Within DFT (PBEsol), HfSiO4 [P-6m2] (-1.5% biaxial strain in the (0001) plane) is found to have a mean electron mass of 0.66 m_e.
SrFe2HfO6 [R3] (under biaxial strain of +3% in the (0001) plane) was studied in r2SCAN meta-GGA (remark: doubtful), where its mean electron mass equals 5.59 m_e.
GaAl2As3 [Cc] was studied in DFT (PBE) (remark: doubtful), where its mean electron mass equals 0.33 m_e.
When Si3N4 (amorphous) is measured, the electron mass is 0.5 m_e (film, approximate value). Within GFN1-xTB (tight binding), α-Si3N4 (+1.5% shear deformation between [1-100] and [0001]) is found to have a mean electron mass of 0.85 m_e.
In2AlGaSSe3 [P3m1] (+0.8% [1-100] uniaxial strain) was studied in PBE+D3(BJ), where its mean electron mass equals 0.14 m_e.
RuSbS [P21/c] (+0.75% uniaxial strain along [010]) was studied in GLLB-SC, where its mean electron mass equals 1.55 m_e.
Na2TaNbN4 [C2/m] was studied in DFT (PBE) (remark: doubtful), where its mean electron mass equals 0.59 m_e.
Within rev-vdW-DF2, HfZrSe4 [P-3m1] (remark: doubtful: the gap is so narrow that the bands may be inverted) is found to have a mean electron mass of 0.45 m_e.
Measurements on Nb2O5 (α) find an electron mass of 4 m_e (oxygen-deficient, n-type, Seebeck effect). Within DFT (PBEsol), Nb2O5 [Pmm2] is found to have a mean electron mass of 0.56 m_e.
Within RPBE, SnZn2O3 [Cm] is found to have a mean electron mass of 0.44 m_e.
Within r2SCAN meta-GGA, Sc2TaNbO8 [I-4] (-1% biaxial strain in the (001) plane) is found to have a mean electron mass of 2.49 m_e.
Ca2ZnN2 [I4/mmm] (under biaxial strain of +2.4% in the (001) plane) was studied in DFT (PBEsol), where its mean electron mass equals 1.31 m_e.
TaNbO5 [P2/m] was studied in DFT (PBEsol) (remark: doubtful), where its mean electron mass equals 0.64 m_e.
Within DFT (PBEsol), YSc2AlN4 [C2] (remark: doubtful: the gap is so narrow that the bands may be inverted) is found to have a mean electron mass of 0.26 m_e.
Within DFT (PBE), RbAu3Se2 [P-3m1] (under biaxial strain of +3.6% in the (0001) plane) is found to have a mean electron mass of 0.30 m_e.
Within GLLB-SC, Sn2HfS5Se [P3m1] is found to have a mean electron mass of 0.49 m_e.
Within mBJ, BiSbO4 [Cmmm] (remark: doubtful) is found to have a mean electron mass of 0.39 m_e.
Within r2SCAN meta-GGA, SiH [P-3m1] (-3% biaxial strain in the (0001) plane, other dimensions held) is found to have a mean electron mass of 0.29 m_e.
HfSnS4 [P-3m1] (P = 0.5 GPa) was studied in LDA+SOC, where its mean electron mass equals 0.42 m_e.
Within DFT-LDA, Al3InN4 [Pm-3m] (at 3 GPa) is found to have a mean electron mass of 0.36 m_e.
Within DFT (PBE), BaAl2ZrO6 [P4/mmm] is found to have a mean electron mass of 0.61 m_e.
Within PBE+D3(BJ), Al2SbAs [P-4m2] is found to have a mean electron mass of 0.15 m_e.
SrAl2HfO6 [R32] was studied in revPBE, where its mean electron mass equals 0.64 m_e.
MgGeN2 [P3m1] was studied in DFT-LDA, where its mean electron mass equals 0.14 m_e.